{"compound": "LaAuZn2Ga", "space_group": "I-4m2", "method": "DFT (PBEsol)", "average DOS within approximately ±0.2 eV of the Fermi level [states/eV per atom]": 0.716}
{"compound": "rhombohedral KTO", "space_group": "R-3", "method": "r2SCAN meta-GGA", "remark": "without LO-TO splitting", "highest Γ-point phonon frequency [cm-1]": 791, "experiment": "KTaO3 (cubic perovskite, Pm-3m): highest zone-centre phonon = 838 cm⁻¹ (295 K, infrared reflectance)"}
{"compound": "rhombohedral KLaSSe", "space_group": "R3m", "method": "PET-OMat-S (machine-learned potential)", "bulk modulus B [GPa]": 34}
{"compound": "orthorhombic Ba3O4Sr", "space_group": "Cmmm", "method": "r2SCAN meta-GGA", "wavenumber of the lowest-lying optical phonon at the Brillouin zone centre (negative if imaginary) [cm-1]": 63.72, "mean clamped-ion dielectric constant": 3.813, "orientationally averaged refractive index in the long-wavelength limit": 1.953}
{"compound": "ZnHgSSe", "space_group": "Cc", "method": "DFT-LDA", "CBM effective mass [mₑ]": 0.04}
{"compound": "tetragonal RhV8", "space_group": "I4/mmm", "system": "+2.4% [001] uniaxial strain, lateral dimensions fixed", "method": "DFT (PBEsol)", "average DOS within approximately ±0.2 eV of the Fermi level [states/eV per atom]": 1.113, "energy difference ΔE with respect to the unstrained lattice [meV per atom]": 6.881, "σ (uniaxial, tension positive) [GPa]": 7.221}
{"compound": "Hf2VW", "space_group": "Fm-3m", "method": "HSE06 hybrid DFT", "magnetization M [μ_B/atom]": 0.6}
{"compound": "hexagonal CaH6LuNa", "space_group": "P-6", "system": "under 5 GPa", "method": "HSE06 hybrid DFT", "remark": "without LO-TO splitting", "highest Γ-point phonon frequency [cm-1]": 1329}
{"compound": "rhombohedral CdS2Se3Zn4", "space_group": "R3m", "method": "MACE-MPA-0+D3(BJ) (machine-learned potential)", "bulk modulus B [GPa]": 64}
{"compound": "RbBe2F5", "space_group": "C2", "method": "DFT-LDA", "calculated lowest direct band-gap energy E_dir [eV]": 6.909}
{"compound": "Fr2MoOI5", "space_group": "I4mm", "method": "LAK", "remark": "not the ground state", "magnetization M [μ_B/atom]": 0.1}
{"compound": "monoclinic Ge4SiSn3", "space_group": "Pm", "method": "HSE06 hybrid DFT", "atomic volume [Å³/atom]": 27}
{"compound": "orthorhombic MgO4Y2", "space_group": "Imma", "method": "HSE06 hybrid DFT", "Debye temperature ΘD from the average sound velocity [K]": 422.7}
{"compound": "CuPdSn8", "space_group": "C222", "method": "optPBE-vdW", "average DOS within approximately ±0.2 eV of the Fermi level [states/eV per atom]": 0.450}
{"compound": "tetragonal Si2TaZr2", "space_group": "P4/mbm", "method": "HSE12", "calculated Eg [eV]": 0.0}
{"compound": "rhombohedral C2WZr2", "space_group": "R3m", "method": "HSE06 hybrid DFT", "enthalpy of formation [eV/atom]": -0.6}